First-principles data

Task: estimate the r2SCAN result for ordered PbSe₀.₅Te₀.₅ in P4mm (uniaxial [001] strain of +1%).
Answer: mean strain normal to the load axis -0.111 %

Task: estimate the PBE result for AlSc₂Y₃N₆ in P3m1 (uniaxial [112̄0] strain of -2.4%).
Answer: mean strain normal to the load axis 0.650 %

Q: What does PBEsol give for CrIn₂O₆ in P3̄1m (uniaxial [0001] strain of +1.5%)?
A: The mean strain normal to the load axis is -0.428 %.

Q: What does PBE+D3(BJ) give for ordered Hf₀.₅Zr₀.₅S₁.₅Se₀.₅ in P3m1 (uniaxial [0001] strain of +1%)?
A: The mean strain normal to the load axis is -0.050 %.

Task: estimate the PBE+D3(BJ) result for Tl2Ga2Se3Te in P3m1 (+1.2% uniaxial strain along [11-20]).
Answer: mean strain normal to the load axis -0.367 %

Task: estimate the PBEsol result for Pb3S2Se in P-3m1 (+1.5% uniaxial strain along [11-20]).
Answer: mean strain normal to the load axis -0.473 %

Q: What does PBEsol give for CuNaSe in P4/nmm (uniaxial [110] strain of +2%)?
A: The mean strain normal to the load axis is -0.664 %.

Q: What does PBEsol give for ordered Sn₀.₂₅Ge₀.₇₅ in P4̄m2 (uniaxial [110] strain of +2%)?
A: The mean strain normal to the load axis is -0.587 %.

Task: estimate the PBEsol result for FeNi in R3̄m (uniaxial [0001] strain of +0.5%).
Answer: mean strain normal to the load axis -0.104 %

Task: estimate the PBE result for ordered Sc₀.₅In₀.₅N in P3̄m1 (uniaxial [0001] strain of -2.4%).
Answer: mean strain normal to the load axis 0.498 %

Q: What does PBEsol give for ordered Hf₀.₅Ti₀.₅N in P4/mmm (uniaxial [110] strain of +0.8%)?
A: The mean strain normal to the load axis is -0.113 %.

Task: estimate the PBE result for tetragonal Ruddlesden-Popper Sr3Hf2O7 in I4/mmm (-1.2% uniaxial strain along [110]).
Answer: mean strain normal to the load axis 0.341 %